Calculated properties

formula & symmetry & functional & E$_f$ [eV per atom] & expt. \\
\hline
tetragonal CaRhSi & P4/nmm, No. 129 & DFT (r2SCAN) & -0.89 & - \\
hexagonal Fe$_3$GaTe$_2$ & P6$_3$/mmc, No. 194 & DFT (PBE) & -0.14 & - \\
hexagonal YPtAs & P6$_3$/mmc, No. 194 & r2SCANh & -1.45 & - \\
tetragonal ordered SrHg$_{0.5}$Cd$_{0.5}$ & P4/mmm, No. 123 & DFT (r2SCAN) & -0.46 & - \\
wurtzite-stannite Cu$_2$MgSiS$_4$ & - & DFT (r2SCAN) & -0.85 & - \\
tetragonal RbMn$_2$SbO & I4mm, No. 107 & DFT (r2SCAN) & -0.84 & - \\
ScCoH6 & Fm-3m & DFT (r2SCAN) & -0.05 & - \\
monoclinic Hg$_2$AsF$_6$ & P2$_1$/c, No. 14 & DFT (r2SCAN) & -1.90 & - \\
hexagonal LuNi$_4$Cu & P$\bar{6}$m2, No. 187 & DFT (PBE) & -0.30 & - \\
rhombohedral LuCrVO$_7$ & R3, No. 146 & r2SCAN+U & -2.49 & - \\
hexagonal BaCdGe & P6$_3$/mmc, No. 194 & DFT (r2SCAN) & -0.58 & - \\
tetragonal YbTaO & P4/nmm, No. 129 & DFT (PBE) & -1.81 & - \\
tetragonal RbFeN & P4/nmm, No. 129 & r2SCAN+rVV10 & -0.09 & - \\
Cs2Rb2Al3F13 & P4/mmm & DFT (r2SCAN) & -3.56 & - \\
orthorhombic V$_3$NiB$_3$ & Cmcm, No. 63 & DFT (r2SCAN) & -0.77 & - \\
monoclinic LiY$_2$CuGe$_2$ & P2$_1$/m, No. 11 & DFT (r2SCAN) & -0.77 & - \\
orthorhombic BaGdCuTe$_3$ & Cmcm, No. 63 & DFT (PBE) & -1.27 & - \\
tetragonal LiVN$_2$ & I$\bar{4}$2d, No. 122 & r2SCAN+rVV10 & -1.02 & - \\
VCrNiAl7 & I4/mmm & DFT (r2SCAN) & -0.33 & - \\
orthorhombic Er$_3$Au & Pnma, No. 62 & DFT (r2SCAN) & -0.53 & - \\
rhombohedral Cs$_2$HfF$_6$ & R$\bar{3}$, No. 148 & DFT-LDA & -3.61 & - \\
Ti2GaC MAX phase & P63/mmc & DFT (r2SCAN) & -0.85 & - \\
Cs2V2HBr5 & Ama2 & DFT (r2SCAN) & -1.45 & - \\
rhombohedral K$_4$MgSb$_2$ & R$\bar{3}$m, No. 166 & DFT (PBE) & -0.42 & - \\
YScF6 & Imma & DFT (PBE) & -4.01 & - \\
rhombohedral K$_3$MoO$_3$ & R$\bar{3}$, No. 148 & DFT (r2SCAN) & -1.73 & - \\
Ti3Ni3AlSi2 & P-62m & DFT (r2SCAN) & -0.74 & - \\
rhombohedral Cs$_3$Fe$_2$Cl$_9$ & R3m, No. 160 & r2SCAN+rVV10 & -1.78 & - \\
NO2 & R3m & r2SCAN+D4 & -0.10 & - \\
rhombohedral KLuS$_2$ & R$\bar{3}$m, No. 166 & DFT (PBE) & -1.86 & - \\
monoclinic ordered RuSe$_{0.5}$S$_{1.5}$ & P2$_1$, No. 4 & DFT (r2SCAN) & -0.63 & - \\
monoclinic Ba(ClO$_4$)$_2$ & C2/m, No. 12 & DFT (r2SCAN) & -0.74 & Ba(ClO4)2 (phase not stated): formation enthalpy -809.8 kJ/mol, or -0.763 eV/atom (298 K) \\